Simulation summary

AgCd2GaTe4 [I-42m] | r2SCAN+rVV10 | ΔE_f: -0.41 eV/atom
lithium thiophosphate [I-42m] | HSE06 | calculated E_g (direct): 4.05 eV
Ac3N2 [R-3m] | r2SCAN+D4 | theoretical density: 9.28 g/cm^3 | energy relative to the most stable decomposition products: 31 meV/atom | total DOS at the Fermi energy: 0.62 per eV per atom
NbNiAs [Pnma] | r2SCAN | net spin moment: 0.00 μ_B/atom
ordered HgI1.75Br0.25 [P-1], (001) facet | r2SCAN+rVV10 | IE (semilocal DFT): 6.28 eV | CBM depth below vacuum (semi-local functional): 4.85 eV
C2ILaO6 [C2/c] | r2SCAN+rVV10 | average volume per atom: 14.9 Å3/atom
Ti2Mn4Al3 [P-3m1], (01-12) surface | r2SCAN | specific surface energy: 1.77 J/m2
La2N3Zr2 [C2/m] | r2SCAN | net spin moment: 0.00 μ_B/atom
Ti8N5 [C2/m], neutral N vacancy | r2SCAN | change in total supercell magnetisation on introducing a vacancy: 0.00 Bohr magnetons
LaOSn [P4/nmm], (102) facet | r2SCAN (remark: on (102), with the saddle 0.04 eV below the gas) | r2SCAN E_act for surface dissociation of NH3 (gas-phase initial state): 0.00 eV
α-titanium, (20-21) facet | r2SCAN | specific surface energy: 2.21 J/m2; vs experiment: Ti (P63/mmc): mean surface energy = 1.7 J/m²
Co7Fe3 [P4/mmm] | r2SCAN | bulk modulus: 199 GPa